DFT results

Q: What does HSE give for the (111) surface of MoZn3 (Pm-3m) (8.8 Å film)?
A: The density of states within about 0.2 eV of the Fermi energy is 0.428 states/eV per atom.

Q: What does LDA give for tetragonal LaZnSi (I-4m2)?
A: The density of states within about 0.2 eV of the Fermi energy is 0.593 states/eV per atom.

Q: What does mBEEF give for the (001) orthorhombic Y2Al surface (Pnma) (t_film = 18.7 Å)?
A: The density of states within about 0.2 eV of the Fermi energy is 0.890 states/eV per atom.

Task: estimate the BEEF-vdW result for the (001) cubic MgTi4O8 surface (F-43m) (t_film = 8.4 Å).
Answer: density of states within about 0.2 eV of the Fermi energy 0.477 states/eV per atom

Q: What does GGA-PBEsol give for the (0001) rhombohedral Pd3AuSn2Sb6 surface (R-3) (t_film = 7.5 Å)?
A: The density of states within about 0.2 eV of the Fermi energy is 0.496 states/eV per atom.

Q: What does HSE give for the (11-20) surface of CaYRh4Sn2 (P-6m2) (11.1 Å film)?
A: The density of states within about 0.2 eV of the Fermi energy is 0.420 states/eV per atom.

Task: estimate the MS1 result for the (110) surface of TaNbW2 (Fm-3m) (6.8 Å film).
Answer: density of states within about 0.2 eV of the Fermi energy 0.976 states/eV per atom

Q: What does optB88-vdW give for the (100) tetragonal ZrNbGa surface (P4/nmm) (t_film = 3.8 Å)?
A: The density of states within about 0.2 eV of the Fermi energy is 1.301 states/eV per atom.

Task: estimate the GGA-PBEsol result for the (101) tetragonal Ca5PdAg4 surface (P4/mmm) (t_film = 10.6 Å).
Answer: density of states within about 0.2 eV of the Fermi energy 0.557 states/eV per atom

Q: What does GGA-PBEsol give for tetragonal Rh5AgIn4 (P4/mmm)?
A: The density of states within about 0.2 eV of the Fermi energy is 0.385 states/eV per atom.

Q: What does WC give for tetragonal Pt2NiZn (I4/mmm)?
A: The density of states within about 0.2 eV of the Fermi energy is 1.041 states/eV per atom, the mean magnitude of the group velocity on the Fermi surface is 2.611 10⁵ m/s, the spin polarization around the Fermi energy is -60.05 % and the highest spin moment of any atom is 0.708 μB.

Q: What does r²SCAN give for the (110) surface of Pt5Pd (P4/mmm) (5.9 Å film)?
A: The density of states within about 0.2 eV of the Fermi energy is 1.720 states/eV per atom.

Task: estimate the BEEF-vdW result for the (101) tetragonal V5MnRu4 surface (P4/mmm) (t_film = 11.5 Å).
Answer: density of states within about 0.2 eV of the Fermi energy 0.918 states/eV per atom

Q: What does r²SCAN give for a (110) slab of Nb5Pd4As4 (t ≈ 7 Å, outermost Pd atoms replaced with Pt)?
A: The density of states within about 0.2 eV of the Fermi energy is 0.495 states/eV per atom.

Q: What does GGA-PBEsol give for the (010) monoclinic NbTi5C6 surface (C2/m) (t_film = 4.6 Å)?
A: The density of states within about 0.2 eV of the Fermi energy is 0.512 states/eV per atom.

Q: What does rVV10 give for Pt2Ni (I4/mmm)?
A: The density of states within about 0.2 eV of the Fermi energy is 1.363 states/eV per atom, the mean magnitude of the group velocity on the Fermi surface is 3.600 10⁵ m/s, the spin polarization around the Fermi energy is -45.17 %, the highest spin moment of any atom is 0.867 μB and the local orbital moment on the most magnetic species is 0.011 μB.

Task: estimate the r2SCAN+SOC result for the (101) tetragonal NbCu2 surface (I4/mmm) (t_film = 10.5 Å).
Answer: density of states within about 0.2 eV of the Fermi energy 0.620 states/eV per atom

Task: estimate the vdW-DF2 result for monoclinic CrAs2 (C2/m).
Answer: density of states within about 0.2 eV of the Fermi energy 0.459 states/eV per atom

Q: What does HSE12s+SOC give for the (100) tetragonal BaScAu surface (P4/nmm) (t_film = 14.5 Å)?
A: The density of states within about 0.2 eV of the Fermi energy is 0.917 states/eV per atom.

Q: What does GGA-PBEsol give for a (11-20) slab of ScAuIn (thickness ≈ 9 Å)?
A: The density of states within about 0.2 eV of the Fermi energy is 1.059 states/eV per atom.

Q: What does r²SCAN give for the (100) orthorhombic PtTe5 surface (Cmmm) (t_film = 6.2 Å)?
A: The density of states within about 0.2 eV of the Fermi energy is 0.567 states/eV per atom.

Q: What does HSE give for a (110) slab of NbRuRhAl (t ≈ 8 Å, outermost Al atoms replaced with Ga)?
A: The density of states within about 0.2 eV of the Fermi energy is 0.383 states/eV per atom.

Q: What does GGA-PBEsol give for orthorhombic LaCo2Ga5 (Immm)?
A: The density of states within about 0.2 eV of the Fermi energy is 0.525 states/eV per atom, the polycrystalline shear modulus in the Voigt-Reuss-Hill approximation is 48.40 GPa, the polycrystalline Young's modulus (Hill) is 125.1 GPa, the VRH Poisson's ratio is 0.293, the polycrystalline longitudinal sound velocity is 4.647 km/s and the transverse sound velocity v_t of the polycrystalline aggregate is 2.516 km/s.

Task: estimate the r²SCAN result for the (0001) hexagonal RuRh3 surface (P63/mmc) (t_film = 4.3 Å) (remark: doubtful).
Answer: density of states within about 0.2 eV of the Fermi energy 1.853 states/eV per atom

Task: estimate the GGA-PBEsol result for tetragonal NbIr4Al5 (P4/mmm).
Answer: density of states within about 0.2 eV of the Fermi energy 0.257 states/eV per atom, polycrystalline shear modulus in the Voigt-Reuss-Hill approximation 117.5 GPa, polycrystalline Young's modulus (Hill) 298.9 GPa, stiffness matrix element C11 383.9 GPa, stiffness matrix element C12 135.8 GPa and stiffness matrix element C13 156.9 GPa

Task: estimate the HSE result for a (100) slab of CaPt2Ga2 (thickness: approx. 8 Å, indexing: ordered cell, substitution: Eu for outermost Ca).
Answer: density of states within about 0.2 eV of the Fermi energy 0.370 states/eV per atom, spin polarization around the Fermi energy 5.38 % and highest spin moment of any atom 6.974 μB

Task: estimate the GGA-PBEsol result for the (110) tetragonal Ti5Mn4Cu surface (P4/mmm) (t_film = 4.2 Å).
Answer: density of states within about 0.2 eV of the Fermi energy 1.205 states/eV per atom, spin polarization around the Fermi energy -26.90 % and highest spin moment of any atom 1.960 μB

Q: What does GGA-PBEsol give for the (010) orthorhombic Hf5ZrRu6 surface (Cmmm) (t_film = 6.8 Å) (remark: doubtful)?
A: The density of states within about 0.2 eV of the Fermi energy is 0.735 states/eV per atom.

Q: What does BEEF-vdW give for the (100) surface of Hf3NbCN2 (I4mm) (11.2 Å film)?
A: The density of states within about 0.2 eV of the Fermi energy is 0.462 states/eV per atom.

Task: estimate the HSE12s result for tetragonal Au4Ag4Sn (I4/mmm) (remark: doubtful).
Answer: density of states within about 0.2 eV of the Fermi energy 0.192 states/eV per atom

Task: estimate the MS-B86bl result for SrPuO4 (R-3m) (remark: doubtful).
Answer: density of states within about 0.2 eV of the Fermi energy 0.936 states/eV per atom and spin polarization around the Fermi energy 100 %

Task: estimate the r²SCAN result for tetragonal CaRh2GaSi (I4mm).
Answer: density of states within about 0.2 eV of the Fermi energy 0.392 states/eV per atom